DFT results

Task: estimate the transition-state theory on RPBE with PBEsol's prefactor result for an isolated Pt adatom at the A step of stepped Ru(0001) (square microfacet) (remark: the same calculation in r2SCAN+rVV10 missed its lab check on barriers).
Answer: rate constant k(25 °C) per path for descent of the step by hopping 1100 s⁻¹, rate constant k(100 °C) per path for descent of the step by hopping 80000 s⁻¹, rate constant k(250 °C) per path for descent of the step by hopping 1e+07 s⁻¹ and rate constant k(400 °C) per path for descent of the step by hopping 1.5e+08 s⁻¹

Task: estimate the transition-state theory on r²SCAN+rVV10 result for a stepped Ir(100) surface with a single Ni adatom at a close-packed step (remark: this method missed its lab check on barriers; functionals disagree on its spin).
Answer: rate constant k(25 °C) per path for descent of the step by hopping 6.6e-08 s⁻¹, rate constant k(100 °C) per path for descent of the step by hopping 0.00063 s⁻¹, rate constant k(250 °C) per path for descent of the step by hopping 22 s⁻¹ and rate constant k(400 °C) per path for descent of the step by hopping 7200 s⁻¹

Q: What does transition-state theory on RPBE give for a single Sb adatom at a close-packed step of Ni(100) (remark: the same calculation in r2SCAN+rVV10 missed its lab check on barriers)?
A: The rate constant k(25 °C) per path for descent of the step by hopping is 2.5e-06 s⁻¹, the rate constant k(100 °C) per path for descent of the step by hopping is 0.010 s⁻¹, the rate constant k(250 °C) per path for descent of the step by hopping is 130 s⁻¹ and the rate constant k(400 °C) per path for descent of the step by hopping is 26000 s⁻¹.

Q: What does transition-state theory on RPBE with r²SCAN+rVV10's prefactor give for a stepped Au(100) surface with a single Rh adatom at a close-packed step (remark: the same calculation in r2SCAN+rVV10 missed its lab check on barriers; the adatom is metastable, as it's lower once it enters or rearranges the surface; functionals disagree on its spin)?
A: The rate constant k(25 °C) per path for descent of the step by hopping is 4e-08 s⁻¹, the rate constant k(100 °C) per path for descent of the step by hopping is 0.00042 s⁻¹, the rate constant k(250 °C) per path for descent of the step by hopping is 16 s⁻¹ and the rate constant k(400 °C) per path for descent of the step by hopping is 5500 s⁻¹.

Q: What does transition-state theory on r²SCAN+rVV10 with PBEsol's prefactor give for an isolated Zn adatom at the A step of stepped Hf(0001) (square microfacet) (remark: this method missed its lab check on barriers; the program warned about an electronic state; the slab's magnetism may be an artefact)?
A: The rate constant k(25 °C) per path for descent of the step by hopping is 53 s⁻¹, the rate constant k(100 °C) per path for descent of the step by hopping is 7300 s⁻¹, the rate constant k(250 °C) per path for descent of the step by hopping is 2e+06 s⁻¹ and the rate constant k(400 °C) per path for descent of the step by hopping is 4.5e+07 s⁻¹.

Task: estimate the transition-state theory on PBEsol result for one Mg adatom at the triangular-microfaceted B step of the Pd(111) surface (remark: the same calculation in r2SCAN+rVV10 missed its lab check on barriers; the program warned about an electronic state).
Answer: rate constant k(25 °C) per path for descent of the step by hopping 38 s⁻¹, rate constant k(100 °C) per path for descent of the step by hopping 5900 s⁻¹, rate constant k(250 °C) per path for descent of the step by hopping 1.9e+06 s⁻¹ and rate constant k(400 °C) per path for descent of the step by hopping 4.7e+07 s⁻¹

Task: estimate the transition-state theory on PBEsol with r²SCAN+rVV10's prefactor result for one Cr adatom at the triangular-microfaceted B step of the Ag(111) surface (remark: the same calculation in r2SCAN+rVV10 missed its lab check on barriers).
Answer: rate constant k(25 °C) per path for descent of the step by hopping 21000 s⁻¹, rate constant k(100 °C) per path for descent of the step by hopping 850000 s⁻¹, rate constant k(250 °C) per path for descent of the step by hopping 5.6e+07 s⁻¹ and rate constant k(400 °C) per path for descent of the step by hopping 5.7e+08 s⁻¹

Q: What does transition-state theory on r²SCAN+rVV10 give for a stepped W(110) surface with a single Cr adatom at a close-packed step (remark: this method missed its lab check on barriers; functionals disagree on its spin; the slab's magnetism may be an artefact)?
A: The rate constant k(25 °C) per path for descent of the step by hopping is 0.056 s⁻¹, the rate constant k(100 °C) per path for descent of the step by hopping is 32 s⁻¹, the rate constant k(250 °C) per path for descent of the step by hopping is 45000 s⁻¹ and the rate constant k(400 °C) per path for descent of the step by hopping is 2.5e+06 s⁻¹.

Q: What does transition-state theory on PBEsol give for an isolated In adatom at the A step of stepped Pt(111) (square microfacet) (remark: the same calculation in r2SCAN+rVV10 missed its lab check on barriers)?
A: The rate constant k(25 °C) per path for descent of the step by hopping is 9e+08 s⁻¹, the rate constant k(100 °C) per path for descent of the step by hopping is 4e+09 s⁻¹, the rate constant k(250 °C) per path for descent of the step by hopping is 2.2e+10 s⁻¹ and the rate constant k(400 °C) per path for descent of the step by hopping is 5.7e+10 s⁻¹.